Simulation summary

With DFT-r2SCAN, we obtain for PtSi7O16 (C2, monoclinic) a shear modulus of 35 GPa and a Young's modulus of 82 GPa.

Calculations on the (111) surface of CoPt3 (Pm-3m) with DFT-r2SCAN (remark: on (111), O next to Co and Pt, H to Pt) yield an energy of H2O's fragments side by side in r2SCAN of -0.03 eV.

With DFT-r2SCAN, we obtain for ZrSnO4 (Cmmm, orthorhombic) (element: O) a mean screening shift of O 1s of 1.61 eV.

With DFT-PBEsol, we obtain for V3GaC2 (P63/mmc) a bulk modulus of 219 GPa.

Calculations on Rb2ZrV2O8 (P-3, trigonal) with r²SCAN+U yield an energy of formation of -2.74 eV/atom.

With DFT-r2SCAN, we obtain for Sr4Ta3O10 (I4/mmm) a shear modulus of 77 GPa and a Young's modulus of 200 GPa.

With DFT-r2SCAN, we obtain for hafnium disilicide (P6422, hexagonal) a density of 8.11 g/cm³, an energy above competing phases of 112 meV/atom, a cohesive energy of 5.69 eV/atom and a states at Fermi level of 0.33 per eV per atom. In the lab, HfSi2 (orthorhombic, Cmcm) shows a density of 8.03 g/cm³ (theoretical (X-ray) density).

Calculations on Sc2CoAl4Ge2 (I4/mmm, tetragonal) with DFT-r2SCAN yield an energy of formation of -0.62 eV/atom.

With DFT-r2SCAN, we obtain for TiW7 (P4/mmm, tetragonal) a bulk modulus of 291 GPa.

Calculations on As on Se's site in Bi4O4Se3 (Amm2) with the study of a defect (r²SCAN, along one configuration coordinate) yield a defect's Huang-Rhys factor of 20.8 and a room-temperature width of the acceptor's emission band of 0.36 eV.

With DFT-r2SCAN, we obtain for ThGe (Pnma, orthorhombic) a density of 9.77 g/cm³, an energy above competing phases of 105 meV/atom, a cohesive energy of 5.71 eV/atom and a states at Fermi level of 0.38 per eV per atom. Experiment gives ThGe (Fm-3m) a density of 9.17 g/cm³ (theoretical).

Calculations on ordered Hf0.5Zr0.5 (P4/mmm, tetragonal) with DFT-r2SCAN yield a volume of 22.9 Å³/atom.

Calculations on Pd4AuB (C2/m) with DFT-r2SCAN yield a shear modulus of 41 GPa and a Young's modulus of 112 GPa.

Calculations on ordered Zr0.5Ti0.5S3 (Pm, monoclinic) with optB86b-vdW yield a density of 3.51 g/cm³ and an energy above competing phases of 15 meV/atom.

Calculations on a F interstitial (F_i) in ordered Cd0.5Zn0.5GeP2 (I-4, tetragonal) with the study of a defect (r²SCAN, against HSE06's band edges) yield a defect's formation energy in mid-gap, under the growth that favours it of 1.52 eV and an interstitial's formation energy in mid-gap, from its element of -1.91 eV.

With DFT-r2SCAN, we obtain for HfRhSn (P-62c, hexagonal) a volume of 18.6 Å³/atom.

Calculations on SrLaMnSbO6 (P21, monoclinic) with r²SCAN+U yield a computed least direct gap of 2.37 eV and a computed band gap with spin-orbit coupling of 2.38 eV.

With DFT-r2SCAN, we obtain for a neutral O vacancy defect (VO) in La3Al2O7 (I4/mmm, tetragonal) (O-rich) a defect formation energy of 6.42 eV.

With r²SCAN+rVV10, we obtain for TlAuBr4(20-1) (C2/c, monoclinic) (remark: may be polar) a surface energy of 0.27 J/m2.

Calculations on Ag2CdSnSe3S (P1, triclinic) with r²SCAN+rVV10 yield a shear modulus of 12 GPa and a Young's modulus of 33 GPa.

With DFT-r2SCAN, we obtain for alpha-PdBi2(40-1) (C2/m, monoclinic) a surface energy of 0.36 J/m2.

With DFT-r2SCAN, we obtain for HgCd4S5 (P63mc) (no spin) an energy of formation of -0.69 eV/atom.

With HSEsol, we obtain for Cs7RaHg4Ge4Te16 (F222, orthorhombic) an energy of formation of -0.66 eV/atom.

With derived from a search for surface states (r²SCAN), we obtain for pseudobrookite-type dialuminium titanium pentaoxide a share of the crystal's semilocal gap that the face keeps of 98 %.